DFT results

crystal, symmetry, method, remark, formation energy [eV per atom]
intermetallic TiMoAu, P4/nmm, DFT-PBEsol, -, -0.34
In2CN2O2, P63/mmc, WC, doubtful: it includes the strain energy of another functional's geometry, -0.69
Hg3In3As2PSe3, Cm, AM05, doubtful: it includes the strain energy of another functional's geometry, -0.24
SnNi3Ge2, P6/mmm, RPA@r2SCAN, -, -0.19
intermetallic ZrAgAl2, P4/mmm, PET-MAD-S 1.6 (machine-learned potential), -, -0.41
intermetallic MgMoCu2, P4/mmm, DFT-r2SCAN, -, 0.15
Zn4AsPN6, Cm, DFT (LDA), -, -0.66
Cs5Rb3Te4, Pm, WC, doubtful: it includes the strain energy of another functional's geometry, -1.01
AgHg2InSe3S, Cm, DFT-PBEsol, -, -0.27
Cd3HgSSe3, Pm, DFT-r2SCAN, -, -0.63
NaSr2InI4Br2, P1, MACE-MPA-0 (machine-learned potential), -, -1.62
intermetallic RhNi2Mg3, P4/mmm, rVV10, -, -0.30
SiGeS4, P2_1, rVV10, -, -0.58
Li2MgBrCl3, Amm2, DFT-PBEsol, -, -1.84
Ga2BAlN3As, Pm, vdW-DF-cx, doubtful: it includes the strain energy of another functional's geometry, -0.61
Ba2SrSeO6, Fm-3m, DFT-r2SCAN, doubtful: it includes the strain energy of another functional's geometry, -2.36